{"compound": "ZrBr4", "space_group": "P2/c, No. 13", "method": "SevenNet-l3i5+D3(BJ) (machine-learned potential)", "volume per atom [Å³/atom]": 32.3}